Task: estimate the HSE06 ΔSCF on r2SCAN+rVV10 geometries result for a surface Si atom (bonded to 2 H and 2 Si; 0.1 Å above the adsorbate-free surface's top heavy atom) beside adsorbed atomic H on dimerized Si(100) (2×1) with a monolayer of H, one on each dimer atom (coverage = 0.85/nm2) (remark: its lab check passed, but had no case like this; a bond of the surface opens).
Answer: EB(Si 2p3/2) (adsorbate-free surface E_vac = 0, calibrated to one experimental line) 104.32 eV and Si 2p3/2 chemical shift referenced to the substrate's own Si 2p3/2 line 0.41 eV